Simulation summary

r2SCAN+D4 predicts that TiSCl (space group Pmmn, orthorhombic) has a shear modulus of 24 GPa and an elastic modulus (E) of 57 GPa.
DFT (r2SCAN) gives TiFeAs (space group P-62m, hexagonal) a shear modulus of 87 GPa and an elastic modulus (E) of 220 GPa.
DFT (r2SCAN) gives NiZnAl4 (space group I4_1/amd, tetragonal) a shear modulus of 55 GPa and an elastic modulus (E) of 139 GPa.
DFT (r2SCAN) predicts that YMoN2 (space group Pnma, orthorhombic) has a shear modulus of 148 GPa and an elastic modulus (E) of 364 GPa.